TaNb₂VO₈ (space group Imm2), (0 1 0) slab, t_film = 3.4 Å / r²SCAN (remark: not the ground state) / surface energy: 1.01 J/m²
AgAu₄ (space group C2/m), (1 1 0) slab, t_film = 6.9 Å / rMS-RPBEl (remark: doubtful: it includes the strain energy of another functional's geometry) / surface energy: 1.03 J/m²
AlMo₄Nb₅ (space group P4/mmm), (1 0 1) slab, t_film = 9.5 Å / MS-B86bl (remark: doubtful: it includes the strain energy of another functional's geometry) / surface energy: 2.93 J/m²
Zn₂BaSb₂ (space group P3̄m1), (112̄0) slab, t_film = 6.8 Å / r²SCAN / surface energy: 0.43 J/m²
Sn₂Al₃RhSc₃ (space group P6̄2m), (101̄0) slab, t_film = 12.0 Å / PBEsol / surface energy: 1.22 J/m²
Co₇Nb₂ (space group C2/m), (0 0 1) slab, t_film = 17.5 Å / HSE06 (remark: doubtful: it includes the strain energy of another functional's geometry) / surface energy: 2.23 J/m²
TiTaSb (space group I4/mmm), (001) surface, 7.1 Å film / PET-OMat-S (machine-learned potential) / surface energy: 0.56 J/m²
Cu₃ScY₂ (space group P4/mmm), (1 0 1) slab, t_film = 6.4 Å / SOGGA (remark: doubtful: it includes the strain energy of another functional's geometry) / surface energy: 1.57 J/m²
BiYO₃ (space group R3̄), (0001) slab, t_film = 9.8 Å / HSE06 / surface energy: 0.86 J/m²
Rh₂KP₂ (space group I4/mmm), (1 0 1) slab, t_film = 3.7 Å / r²SCAN+SOC / surface energy: 1.07 J/m²
AlGa₂ (space group P4/mmm), (0 0 1) slab, t_film = 18.4 Å / r²SCAN+D3(BJ) / surface energy: 0.75 J/m²
CaTl3 (space group Pm-3m), (311) surface, 5.7 Å film / PET-OMat-S (machine-learned potential) (remark: doubtful: the cells may differ in a second way, such as a distortion that only some of them made, so their differences needn't come from the stated change) / surface energy: 0.41 J/m²
TiIr3 (space group P63/mmc), (10-10) surface, 9.5 Å film / HISS (remark: doubtful: it includes the strain energy of another functional's geometry) / surface energy: 3.10 J/m²
LiSrBi (space group Pnma), (100) surface, 8.1 Å film / PET-OMat-S (machine-learned potential) (remark: doubtful: the cells may differ in a second way, such as a distortion that only some of them made, so their differences needn't come from the stated change) / surface energy: 0.65 J/m²
Al₂CuCo₃ (space group P4mm), (1 1 0) slab, t_film = 3.9 Å / HSE06 (remark: doubtful: it includes the strain energy of another functional's geometry) / surface energy: 1.41 J/m²
AgPt (space group R3̄m), (101̄1) slab, t_film = 7.2 Å / EAM (force field) / surface energy: 1.61 J/m²
Rb2TaF2Br4 (space group C2/m), (110) surface, 17.8 Å film / r²SCAN / surface energy: 0.07 J/m²
BaZn2AlGe (space group I4mm), (100) surface, 13.3 Å film / MACE-MPA-0 (machine-learned potential) / surface energy: 0.68 J/m²
Ru₂Mo₄NbTi (space group R3̄m), (112̄0) slab, t_film = 4.4 Å / r²SCAN+D3(BJ)-ATM (remark: doubtful: it includes the strain energy of another functional's geometry) / surface energy: 2.68 J/m²
CoCr₂ (space group I4/mmm), (1 0 1) slab, t_film = 9.4 Å / optB88-vdW (remark: doubtful: it includes the strain energy of another functional's geometry) / surface energy: 3.44 J/m²
AgHfGe₂ (space group P4/nmm), (1 0 0) slab, t_film = 9.6 Å / r²SCAN+SOC (remark: doubtful: it includes the strain energy of another functional's geometry) / surface energy: 1.60 J/m²
IrCr (space group P4/mmm), (1 1 0) slab, t_film = 16.8 Å / PBEsol (remark: doubtful: the cells may be in different spin or electronic states, so their differences needn't come from the stated change) / surface energy: 3.38 J/m²
Ga₆NiLa₂ (space group Fm3̄m), (1 1 1) slab, t_film = 10.2 Å / HSE06 (remark: doubtful: it includes the strain energy of another functional's geometry) / surface energy: 1.21 J/m²
Ag7In3 (space group C2/m), (100) surface, 14.6 Å film / HSE06 (remark: doubtful: it includes the strain energy of another functional's geometry) / surface energy: 0.77 J/m²
Cu₅Au (space group Cmmm), (1 0 0) slab, t_film = 5.5 Å / EAM (force field) / surface energy: 1.41 J/m²
VZnO₃ (space group Pnma), (0 0 1) slab, t_film = 5.0 Å / PBEsol / surface energy: 1.13 J/m²
AlNiPdRh (space group F4̄3m), (1 1 0) slab, t_film = 8.4 Å / SevenNet-l3i5 (machine-learned potential) / surface energy: 1.59 J/m²
Rb₂TeBr₆ (space group I4/m), (1 0 1) slab, t_film = 6.2 Å / HSEsol (remark: doubtful: it includes the strain energy of another functional's geometry) / surface energy: 0.05 J/m²
CoFe₇ (space group I4/mmm), (1 0 0) slab, t_film = 7.9 Å / MEAM (force field) / surface energy: 2.34 J/m²
Pt₃YAs (space group I4mm), (1 0 0) slab, t_film = 10.0 Å / HSE06 (remark: doubtful: it includes the strain energy of another functional's geometry) / surface energy: 1.50 J/m²
AlTaTi (space group P6₃/mmc), (101̄0) slab, t_film = 15.8 Å / EAM (force field) / surface energy: 1.27 J/m²
BiSr₄Te₂Br (space group I4/mmm), (1 0 0) slab, t_film = 13.2 Å / HSE06 / surface energy: 0.30 J/m²